Crystal, Symmetry, Method, Remark, Result
Ir3Pd, R-3m, WC, -, electronic density of states near the Fermi level (within about 0.2 eV) 1.095 states/eV per atom; average Fermi velocity 4.828 10⁵ m/s
CaAuSb, P63mc, GAM, doubtful: this method may have relaxed the cell to another structure than the given one; without LO-TO splitting, highest phonon wavenumber at q = 0 (without LO–TO splitting) 164 cm-1